First-principles data

Cd2Hg2ZnSe2S3 (Cm, #8)
functional: HSE06
mean distance from S to its 4 nearest neighbours: 2.518 Å
mean distance from Se to its 4 nearest neighbours: 2.632 Å

Lu4Te3S2O2 (C2)
functional: r2SCAN
mean distance from S to its 4 nearest neighbours: 2.612 Å
mean distance from O to its 4 nearest neighbours: 2.493 Å

Li2Ga2Se3S (C2, #5)
functional: HSE06
mean distance from S to its 4 nearest neighbours: 2.369 Å
mean distance from Se to its 4 nearest neighbours: 2.479 Å

Li2MgSnSe2S2 (Pc, #7)
functional: r2SCAN
mean distance from S to its 4 nearest neighbours: 2.433 Å
mean distance from Se to its 4 nearest neighbours: 2.568 Å

Cu3Ga3S2O4 (P-1, #2)
functional: PBEsol
mean distance from S to its 4 nearest neighbours: 2.302 Å